acetic acid adsorbed on bare amorphous InGaZnO4, coverage 0.86 per nm², intact
functional: r²SCAN+rVV10
remark: one small patch, and a learned potential made the glass; at best metastable, as a reacted form is lower in r2SCAN+rVV10
shortest interfacial O-Zn bond, adsorbate O to substrate Zn: 1.99 angstrom
shortest H···O hydrogen-bond distance in O-H···O, adsorbate as donor: 1.38 angstrom
largest change in O-H bond length on adsorption: 0.122 angstrom
largest change in C-O bond length on adsorption: -0.075 angstrom
largest change in C-H bond length on adsorption: 0.005 angstrom

wurtzite AlN with Lu on 41.7% of the cation sites, stress-free, one quasi-random Al28Lu20N48 cell, uniform polarization reversal through the layered hexagonal structure
functional: r²SCAN+rVV10
remark: not checked against measurements
barrier height for polarization switching: 128.1 meV per formula unit
relative energy of the reversed state (initial state = 0, dopants not redistributed): -5.7 meV per formula unit
ferroelectric polarization P_s along c, half of the total reversal 2P_s: 103.0 μC cm⁻²

atomic S adsorbed on TiN(111), with a full layer of NH in the places of the next N, θ = 1.08 nm⁻²
functional: r²SCAN+rVV10
remark: an idealized termination; a bond of the surface opens
shortest interfacial S-Ti bond, adsorbate S to substrate Ti: 2.13 angstrom

diamond cubic Si (Fd-3m), Au on Si's site
functional: HSE06
closest gold–silicon distance, charge state +1: 2.39 angstrom
Au dopant offset from the lattice site at q = +1: 0.18 angstrom
closest gold–silicon distance, charge state 0: 2.38 angstrom
Au dopant offset from the lattice site at q = 0: 0.16 angstrom
closest gold–silicon distance, charge state -1: 2.37 angstrom
Au dopant offset from the lattice site at q = -1: 0.11 angstrom

polar orthorhombic (Pca21) ZrO2 with Fe on 6.25% of the cation sites and compensating vacancies on 1.56% of the O sites, stress-free, one quasi-random Zr30Fe2O63 cell, single domain, axis 1 the long one and 3 along the polarization as counted from fluorite
functional: PBEsol
remark: not checked against measurements
elastic stiffness coefficient c11 (Voigt notation): 336 GPa
elastic stiffness coefficient c22 (Voigt notation): 362 GPa
elastic stiffness coefficient c33 (Voigt notation): 364 GPa
elastic stiffness coefficient c23 (Voigt notation): 127 GPa
elastic stiffness coefficient c13 (Voigt notation): 108 GPa
elastic stiffness coefficient c12 (Voigt notation): 138 GPa

Ge (Fd-3m), under uniaxial strain perpendicular to (111), in-plane lattice parameters fixed
functional: PBEsol
true stress σ at a tensile strain of 18%: 13.6 GPa
true stress σ at a tensile strain of 21%: 13.3 GPa

rhombohedral AlF3, Zr atom occupying an Al lattice site
functional: DD-RSH-CAM
remark: less sure for a partly filled d or f shell; the host's gap may be too wide; this method missed its lab check
ε(1+/0) − E_v: 10.52 eV
E_c − ε(1+/0): 5.00 eV
ε(0/1-) − E_v: 13.18 eV
E_c − ε(0/1-): 2.34 eV
ε(1-/2-) − E_v: 14.01 eV
E_c − ε(1-/2-): 1.51 eV

dissociation of adsorbed HI into adsorbed H and I on Co(0001)
functional: harmonic transition-state theory on optB88-vdW//rev-vdW-DF2
remark: the same calculation in rev-vdW-DF2 missed its lab check on barriers; no saddle was found on the path
log10 k_fwd (s⁻¹) at 200 °C: 13.0
log10 k_fwd (s⁻¹) at 300 °C: 13.1
log10 k_fwd (s⁻¹) at 400 °C: 13.1
300 °C reverse rate constant per site at unit coverages, log10(k/s⁻¹): -4.0
log10 of the reactive sticking probability at 300 °C: 0.0